Simulation summary

| formula | space group | method | volume [Å³ per atom] |
|---|---|---|---|
| InAlO3 | C2/m | PBE | 11.3 |